Simulation summary

orthorhombic lithium lanthanum zinc arsenide LiLaZnAs₂ (Pmmm), at p = 5 GPa by DFT (PBEsol) → cell parameter a 4.002 Å, cell parameter along the b axis 3.897 Å, lattice parameter c 5.914 Å, ρ 6.500 g/cm3, mean distance to the closest neighbouring atom 2.656 Å, mean distance between the zinc site and the 8 closest atoms 2.665 Å
hexagonal AlZrGeN (P6̄m2), at p = 1.5 GPa by rev-vdW-DF2 → cell parameter a 3.319 Å, lattice parameter c 15.48 Å, ρ 4.607 g/cm3, mean distance to the closest neighbouring atom 2.435 Å, mean distance between the zirconium site and the 3 closest atoms 2.053 Å